First-principles data

## SiH(CH3)3* → Si(CH3)3* + H* on Ir(111) with 1.9 hfac ligands per nm² preadsorbed, 1.61 nm² cell, hfac: hexafluoroacetylacetonate
harmonic transition-state theory on optB88-vdW//rev-vdW-DF2 results
remark: the same calculation in rev-vdW-DF2 missed its lab check on clean surfaces' barriers; any barrier to entering the layer is left out; may be too fast, as any rise to the separated fragments isn't counted
base-10 logarithm of the reaction probability per incident gas molecule at 300 °C, if not blocked by the layer: -0.3

## the reaction MoH2Cp2* → MoH2(cyclo[CCHCHCHCH])(Cp)* + H* on Mo(111)
harmonic transition-state theory on optB88-vdW//rev-vdW-DF2 results
remark: the same calculation in rev-vdW-DF2 missed its lab check on barriers; it probably has a faster way to split; only an estimate, as no saddle converged; further bonds break past the saddle
log10 of the reactive sticking probability at 300 °C: 0.0

## dissociation of adsorbed N2H4 into adsorbed NH2NH and H on Rh(211) with 1.7 preadsorbed Cp ligands per nm², 1.78 nm² cell
harmonic transition-state theory on RPBE//rev-vdW-DF2 results
remark: the search may have missed a lower arrangement of the layer; any barrier to entering the layer is left out
base-10 logarithm of the reaction probability per incident gas molecule at 300 °C, if not blocked by the layer: -4.4

## reaction Ru(cymene)(chd)* → Ru(cyclo[CH2CHCHCHCHCH])(cymene)* + H* on Ru(10-15) precovered with 5.9 NH per nm², 1.69 nm² cell, chd: 1,3-cyclohexadiene, cymene: p-cymene
harmonic transition-state theory on optB88-vdW//rev-vdW-DF2 results
remark: the same calculation in rev-vdW-DF2 missed its lab check on clean surfaces' barriers; the layer rearranges into a higher form than its reference, and a lower one may exist; the search may have missed a lower arrangement of the layer; may be too fast, as any rise to the separated fragments isn't counted
base-10 logarithm of the reaction probability per incident gas molecule at 300 °C, if not blocked by the layer: 0.0